1. Zn₃N₂ in Ia3̄, Co_{Zn} center, substituted fraction x = 1/24: DFT (LDA) theoretical gap between filled and empty levels 0.000 eV
2. YNbO4 in P2/c, neutral O interstitial, 24-atom cell: DFT-HSE06 largest shift of a host atom 0.495 Å
3. Sc₆AlGaO in F4̄3m: DFT-PBEsol formation energy -1.0 eV/atom
4. InB₃P₂As₂ in Amm2, neutral V_{As} center, 72-atom simulation cell, with respect to the elemental phases: DFT-HSE06 (remark: doubtful: it includes the strain energy of another functional's geometry) formation energy 0.1 eV